Simulation summary

Task: estimate the DD-PBE0 on HSE06 geometries result for F incorporated on the O sublattice next to F incorporated on the O sublattice in low quartz (silica) (charge +1, spin 1/2, about C1 symmetry) (remark: this charge is never the stable one).
Answer: N↑ − N↓ summed over all F atoms 0.11 electrons, N↑ − N↓ summed over all O atoms 0.25 electrons and N↑ − N↓ summed over all Si atoms 0.64 electrons

Task: estimate the HSE06 result for N incorporated on the O sublattice next to F incorporated on the O sublattice in monoclinic hafnium oxide (charge +1, spin 1/2, on the O site with 3 Hf at a mean 2.08 Å and the O site with 3 Hf at a mean 2.08 Å, about C1 symmetry) (remark: this charge is never the stable one).
Answer: N↑ − N↓ summed over all F atoms 0.01 electrons, N↑ − N↓ summed over all Hf atoms 0.00 electrons, N↑ − N↓ summed over all N atoms 0.85 electrons and N↑ − N↓ summed over all O atoms 0.14 electrons